First-principles data

MnO⁺ + F + 2e⁻ channel in electron ionization of gaseous MnOF by r2SCAN-D4//ωB97X-D3(BJ) (remark: not checked against measurements) -> thermodynamic threshold energy at 0 K 13.59 eV
Ir⁻ formation via the gas-phase ion-pair process Ir(NH3) + e → Ir⁻ + NH3⁺ + e by B2GP-PLYP-D3(BJ)//ωB97X-D3(BJ) (remark: not checked against measurements; spin-contaminated) -> thermodynamic threshold energy at 0 K 9.54 eV
the gas-phase dissociative electron attachment e⁻ + ReOCl3 → ReOCl2 + Cl⁻ by PBE0-D3(BJ)//ωB97X-D3(BJ) (remark: not checked against measurements) -> thermodynamic threshold energy at 0 K -0.30 eV
gas-phase dissociative electron attachment e⁻ + AlMe(NCO) → AlMe + NCO⁻ by PBE0-D3(BJ)//ωB97X-D3(BJ) (remark: not checked against measurements) -> thermodynamic threshold energy at 0 K 0.46 eV
the gas-phase dissociative electron attachment e⁻ + RhMeF2 → RhF2⁻ + CH3 by CCSD(T)//ωB97X-D3(BJ) (remark: not checked against measurements) -> thermodynamic threshold energy at 0 K -0.76 eV
the gas-phase dissociative ionization e⁻ + SnH2Me2 → SnHMe2⁺ + H + 2 e⁻ by PBE0-D3(BJ)//ωB97X-D3(BJ) (remark: not checked against measurements) -> thermodynamic threshold energy at 0 K 9.79 eV
gas-phase dissociative electron attachment e⁻ + MoMeCl2 → MoMeCl⁻ + Cl by ωB97M-V//ωB97X-D3(BJ) (remark: not checked against measurements) -> thermodynamic threshold energy at 0 K 2.60 eV
gas-phase dissociative ionization e⁻ + Rh(acac) → Rh + acac⁺ (rearranged) + 2 e⁻, acac: acetylacetonato by ωB97M-V//ωB97X-D3(BJ) (remark: not checked against measurements; a ground state's spin is unsure; spin-contaminated; an atom's spin-orbit lowering may be too small) -> thermodynamic threshold energy at 0 K 11.74 eV
gas-phase dissociative electron attachment e⁻ + nHexNH2 → CH3CH2CH2CH2CH2CHNH2⁻ + H, parent molecule: hexylamine by r2SCAN-D4//ωB97X-D3(BJ) (remark: not checked against measurements) -> thermodynamic threshold energy at 0 K 4.05 eV
the gas-phase ion-pair formation e⁻ + IrFCl3 → IrFCl2⁺ + Cl⁻ + e⁻ by r2SCAN-D4//ωB97X-D3(BJ) (remark: not checked against measurements; a ground state's spin is unsure) -> thermodynamic threshold energy at 0 K 8.83 eV
gas-phase dissociative ionization e⁻ + HNEtMe → CH3NHCHCH3 + H⁺ + 2 e⁻, parent molecule: ethylmethylamine by r2SCAN-D4//ωB97X-D3(BJ) -> thermodynamic threshold energy at 0 K 17.22 eV
Ni(CO)2(PH3)⁻ + CO⁺ ion-pair channel of gas-phase Ni(CO)3(PH3) under electron impact by PBE0-D3(BJ)//ωB97X-D3(BJ) (remark: not checked against measurements) -> thermodynamic threshold energy at 0 K 14.55 eV
reaction Sc(NH2)3(g) + e⁻ → Sc(NH2)2⁺(g) + NH2(g) + 2e⁻ by CCSD(T)//ωB97X-D3(BJ) (remark: not checked against measurements) -> thermodynamic threshold energy at 0 K 10.30 eV
gas-phase electron-impact dissociative ionization CHBr + e⁻ → Br⁺ + CH + 2e⁻ by B2GP-PLYP-D3(BJ)//ωB97X-D3(BJ) (remark: this method's mean absolute error is over its lab check's limit; a ground state's spin is unsure) -> thermodynamic threshold energy at 0 K 14.92 eV
the gas-phase dissociative electron attachment e⁻ + SeO2Cl → SeOCl⁻ + O by ωB97M-V//ωB97X-D3(BJ) (remark: not checked against measurements; a ground state's spin is unsure) -> thermodynamic threshold energy at 0 K 0.16 eV
gas-phase dissociative ionization e⁻ + BMe2(NSi2H6) → BMe(NSi2H6)⁺ + CH3 + 2 e⁻ by PBE0-D3(BJ)//ωB97X-D3(BJ) (remark: not checked against measurements) -> thermodynamic threshold energy at 0 K 9.74 eV
the gas-phase dissociative ionization e⁻ + AlMe2(OMe) → AlMe2⁺ + OCH3 + 2 e⁻ by CCSD(T)//ωB97X-D3(BJ) (remark: not checked against measurements) -> thermodynamic threshold energy at 0 K 11.26 eV
gas-phase dissociative electron attachment e⁻ + HfCp(OMe)2 → Hf(OMe)2⁻ + Cp by r2SCAN-D4//ωB97X-D3(BJ) (remark: not checked against measurements) -> thermodynamic threshold energy at 0 K 4.02 eV
gas-phase ion-pair formation e⁻ + Si(iPr)F3 → SiF3⁻ + iPr⁺ + e⁻ by B2GP-PLYP-D3(BJ)//ωB97X-D3(BJ) (remark: not checked against measurements) -> thermodynamic threshold energy at 0 K 8.96 eV
gas-phase dissociative electron attachment e⁻ + Me2SO2 → CH3SO2CH2⁻ + H, parent molecule: dimethyl sulfone by ωB97M-V//ωB97X-D3(BJ) (remark: not checked against measurements) -> thermodynamic threshold energy at 0 K 2.29 eV
TiCl(OH)⁺ + Cl + 2e⁻ channel in electron ionization of gaseous TiCl2(OH) by CCSD(T)//ωB97X-D3(BJ) (remark: not checked against measurements) -> thermodynamic threshold energy at 0 K 12.24 eV
gas-phase dissociative electron attachment e⁻ + Ir(C4H6) → Ir⁻ + 1,3-C4H6, ligand: butadiene by CCSD(T)//ωB97X-D3(BJ) (remark: not checked against measurements; some of this molecule's thresholds have a large triples correction) -> thermodynamic threshold energy at 0 K 0.63 eV
gas-phase dissociative ionization e⁻ + SnMe3(CH2tBu) → SnMe2(CH2tBu)⁺ + CH3 + 2 e⁻ by ωB97M-V//ωB97X-D3(BJ) (remark: not checked against measurements) -> thermodynamic threshold energy at 0 K 9.01 eV
H⁻ formation from gaseous TaH2 by electron-induced ion-pair dissociation, leaving TaH⁺ by PBE0-D3(BJ)//ωB97X-D3(BJ) (remark: not checked against measurements; a ground state's spin is unsure) -> thermodynamic threshold energy at 0 K 9.47 eV